Within TPSS, Au [Fm-3m] is found to have an electronic DOS in a window of about ±0.2 eV centered on the Fermi energy of 0.283 states/eV per atom, a Fermi-surface average of v$_F$ of 13.48 10⁵ m/s, a G$_{VRH}$ of 26.94 GPa, a Young's modulus E in the Hill approximation of 76.66 GPa, a C$_{11}$ of 184.4 GPa and a C$_{12}$ of 155.5 GPa. In experiments on Au (Fm-3m), the shear modulus is 27.6 GPa (fcc, 293 K), the Young's modulus is 78 GPa (fcc), the C11 is 191 GPa (fcc) and the C12 is 157 GPa (fcc).
Within PBE+D3(BJ), WTiS2Te2 [P-6m2] is found to have a volume of 21 Å^3/atom.